Simulation summary

At the r2SCAN on r2SCAN+rVV10 geometries level, a surface Rh atom (bonded to 9 Rh, and to C of the adsorbate; 0.1 Å above the adsorbate-free surface's top heavy atom; one of 4 alike) beside intact adsorbed dicobalt hexacarbonyl tert-butylacetylene on clean (111) surface of rhodium (1.01 nm⁻² coverage) (remark: at best metastable, as a reacted form is lower) shows an atoms-in-molecules (AIM) charge on Rh in the ground state of 0.03 e, an atoms-in-molecules (AIM) charge on Rh with the core vacancy present and its charge counted of -0.09 e and a spread of the Rh 3d5/2 initial-state shifts across like atoms (highest minus lowest) of 0.13 eV.